Q: What does RPBE//r2SCAN+rVV10 give for the reaction Zr* + 4 F* + 2 iPrOH(g) → Zr vacancy + ZrF2(OiPr)2(g) + 2 HF(g) at a top Zr atom (originally bonded to 6 F; already out on the surface, 6.4 Å from its lattice site) on surface-fluorinated monoclinic ZrO₂(-111) (F coverage: 18.0 atoms/nm²) (in a rebuilt form of the surface, 1.33 nm² cell) (remark: r2SCAN+rVV10 missed its lab check on which materials etch; the last uptake includes an O atom's return to its site; the surface has many rebuilt forms, and lower ones may exist; the surface is metastable, as it has a lower form)?
A: The net reaction energy per atom removed is 1.84 eV.

Q: What does HSE06 hybrid DFT give for the point defect Cu_{Mg} in MgO (magnesium oxide) (charge +1, spin 1, about Oh symmetry, nucleus: Mg with 6 O at 2.08 to 2.11 Å, 2.98 Å from the atom with the most spin, mean of 12 alike)?
A: The spin density integrated over the atom's Voronoi cell is -0.002 electrons.

Task: estimate the HSE06 on r2SCAN geometries result for an O atom (bonded to 4 Zn at 1.97 to 2.04 Å) in amorphous oxide of In and Zn in the atomic ratio 1:5 (defect-free, quenched sample 6) (remark: such values missed their lab check; a learned potential made the glass).
Answer: nuclear quadrupole coupling constant C_Q of ¹⁷O 2.80 MHz

Task: estimate the r2SCAN meta-GGA result for interstitial H atom in the vicinity of the a-Al₂O₃/a-Si₃N₄ interface (2.3 Å into the amorphous Si3N4 from interface 2, bonded to 1 N at charge +1, bonded to 1 Al + 1 Si at charge -1) (remark: one site in one model; one charge is only metastable; the H stays a proton, with its electrons on the stack's own atoms; its depth differs with its charge; the same calculation in HSE06 missed its lab check).
Answer: 0/-1 trap level above the valence band edge of amorphous Si₃N₄ -0.47 eV

Q: What does r2SCAN meta-GGA give for Sn on Hf's site next to Sn on Hf's site in monoclinic HfO2 [P21/c] (charge -2) (remark: such values missed their lab check)?
A: The initial-state O 1s core-level binding energy shift relative to pristine bulk for an atom 3.2 Å from the defect center (3rd highest value among 3 inequivalent site types at that distance) is -0.99 eV, the initial-state ΔE_B(O 1s) w.r.t. perfect crystal (one atom at r = 3.2 Å from defect center, 2nd highest value of 3 site types at this r) is -0.64 eV, the oxygen 1s initial-state core-level shift (CLS) in binding energy with respect to the pristine crystal, for the one atom with the highest value among 3 inequivalent types 3.2 Å from the center of the defect is -0.54 eV, the O 1s E_B(defective) − E_B(pristine) in the initial-state picture for an atom 3.5 Å from the defect centre is -0.01 eV, the O 1s E_B(defective) − E_B(pristine) in the initial-state picture for an atom 3.9 Å from the defect centre is 0.02 eV and the O 1s E_B(defective) − E_B(pristine) in the initial-state picture for an atom 4.1 Å from the defect centre is -0.82 eV.

Task: estimate the r2SCAN meta-GGA result for Al on Ga's site next to a vacancy of O in beta-Ga2O3 [C2/m] (on the O site with 3 Ga neighbours at a mean 1.91 Å and the Ga site with 6 O neighbours at a mean 2.00 Å, net spin 0 μB at charge +2 and 1 μB at charge +1, in a metastable form at charge +2) (remark: one charge is never the lowest (negative U); the pair isn't bound at some charges; such energies were too low in their lab check).
Answer: vertical optical transition energy for electron ionization at q = +1 2.53 eV

Q: What does rev-vdW-DF2 give for SiHF₃ adsorbed on the Si-terminated HfSi(210) surface (b < c < a) (remark: this method missed its lab check; some starts fell apart, so it may be short-lived)?
A: The E_ads (negative if bound) is -1.04 eV and the formation energy (gas-phase references: HF, SiH₄, H₂) is -4.95 eV.

Task: estimate the r2SCAN meta-GGA result for the Be_{Ga}-As_{N} associate in GaN (gallium nitride) (charge +1, Cs symmetry, local vibrational mode: the 7th highest of 7, in a phonon gap) (remark: the structure may be metastable in r2SCAN; the structure changed as it relaxed).
Answer: fractional contribution to the kinetic energy of the mode from one nitrogen atom located 1.71 Å from the defect beryllium 0.31, kinetic energy distribution (KED) fraction for the Be atom in the defect 0.13, fractional contribution to the kinetic energy of the mode from one arsenic atom located 2.31 Å from the defect beryllium 0.10, fractional contribution to the mode's kinetic energy from the larger contributor of 2 nitrogen atoms 1.70 Å from the defect's beryllium 0.08, kinetic energy fraction of the mode localized on a Ga atom near the defect 0.07 and fraction of the mode's kinetic energy on an N atom 1.70 Å from the defect's Be (smaller fraction of 2 such atoms) 0.04

Q: What does r2SCAN+rVV10 give for WCl5 adsorbed on α-cristobalite SiO2(101) with 4.9 Si-CH3 per nm² (coverage 0.61 per nm², intact) (remark: at best metastable, as a reacted form is lower in r2SCAN+rVV10)?
A: The deformation energy of the substrate is 0.06 eV, the deformation energy of the adsorbate is 0.01 eV, the interaction term of the adsorption energy, with adsorbate and surface in their deformed geometries is -0.45 eV, the nonlocal dispersion contribution to the adsorption energy is -0.36 eV, the ZPE change on adsorption is 0.02 eV and the maximum harmonic frequency of the adsorbate is 439 1/cm.

Q: What does HSE06 hybrid DFT give for the Ti_{Hf}-Al_{Si} associate in HfSiO₄ (hafnium silicate) [I4₁/amd] (charge 0, spin 1/2, about Cs symmetry, nucleus: Si with 4 O at 1.61 to 1.64 Å, 3.88 Å from the atom with the most spin)?
A: The spin density integrated over the atom's Voronoi cell is 0.000 electrons.

Q: What does r2SCAN with a full core hole give for an O atom (neighbours Ga at 1.89 Å (which has 4 O), Zn at 1.97 Å (4 O), Zn at 2.01 Å (4 O), In at 2.25 Å (6 O); 3.89 Å from the defect) at an O vacancy (charge +2; the missing O was bonded to 1 In, 1 Ga and 1 Zn; nearest metals Zn at 2.7 Å, Zn at 2.7 Å, Ga at 2.8 Å, In at 3.1 Å and Ga at 3.6 Å) in amorphous In-Ga-Zn oxide (In:Ga:Zn = 2:1:2) (1 eV broadening, energy scale calibrated to ZnO's measured peak) (remark: not checked against measurements; a learned potential made the glass; includes a lasting rearrangement of the glass)?
A: The O K-edge XANES peak height (absolute cross section, peak 1 of 2) is 1.02 Mb and the O K-edge absorption cross section at the 2nd of 2 peaks is 0.90 Mb.

Q: What does HSE06 hybrid DFT give for the S_{N}-Ga_{Al} associate in AlN (aluminum nitride) (in its lowest form at each charge) (remark: not checked against measurements)?
A: The (+/0) donor level above the valence band is 5.17 eV, the pressure coefficient of the energy separation from the VBM up to the (+1/0) level is 17 meV/GPa and the pressure derivative of the (+1/0) level depth below the conduction-band minimum is 27 meV/GPa.